## diamond cubic Si in Fd-3m, C on Si's site next to N on Si's site, charge -1, C3v symmetry, local vibrational mode: the 2nd highest of 2, 2-fold degenerate
RPBE at r2SCAN's lattice results
harmonic wavenumber (64-site cell, one k-point): 655 cm-1